Calculated properties

LaSr4 (space group R-3m) by GGA-PBEsol → density of states within about 0.2 eV of the Fermi level 1.283 states/eV per atom, shear modulus (Hill average) 9.73 GPa, Young's modulus (Hill average) 24.20 GPa, elastic constant C11 34.25 GPa, elastic constant C12 8.75 GPa, elastic constant C13 4.11 GPa
Nb2W3Al (space group R-3m), same cell size and shape as Nb2V3Al by AM05+SOC → density of states within about 0.2 eV of the Fermi level 0.425 states/eV per atom
HgAl2PbCl4 (space group C2/m), on the lattice of HgIn2PbCl4 by HSE06 → density of states within about 0.2 eV of the Fermi level 0.121 states/eV per atom
Ta2WTi3 (space group Amm2), on the lattice of Ta2WMo3 by r²SCAN → density of states within about 0.2 eV of the Fermi level 1.317 states/eV per atom, Drude plasma energy (mean over directions) 5.152 eV, resistivity times mean free path, ρλ (mean over directions) 7.296 10⁻¹⁶ Ω m²